Simulation summary

a-InGaZnO4 at a low density of 5.24 g/cm³, Ga atom (bonded to 4 O; 2.53 Å from the defect) at an O vacancy holding one H (charge -1; as H on metal; the missing O was bonded to 2 Ga and 1 Zn; nearest metals Ga at 1.4 Å, Ga at 1.4 Å, Zn at 1.9 Å, Ga at 3.8 Å and In at 3.8 Å) by r2SCAN (remark: not checked against measurements; a learned potential made the glass; metals trap two of the electrons, and in HSE06 such forms are almost never as stable as charge +1; without the cell's charged background, about 0.2 eV higher per unit of positive charge; with the core hole its sign may differ) => initial-state contribution to the Ga 1s binding energy shift from the average over Ga atoms in the defect-free film -0.05 eV, initial-state Ga 1s core-level binding energy shift relative to the same atom in the defect-free structure -0.07 eV